Computed values

Task: estimate the vdW-DF-C09 result for AlAs$_{2}$Ga$_{2}$Sb(100) surface in #31 (film 6.2 angstroms in thickness).
Answer: electron affinity (EA) 4.80 eV

Task: estimate the MACE-MPA-0 (machine-learned potential) result for normal spinel Mg$_{2}$O$_{4}$Sn in #227.
Answer: G$_{VRH}$ 67.77 GPa, E$_{Hill}$ 176.4 GPa, elastic stiffness constant C$_{11}$ 204.3 GPa, elastic stiffness constant C$_{12}$ 119.6 GPa, elastic stiffness constant C$_{44}$ 92.94 GPa and ν$_{H}$ 0.301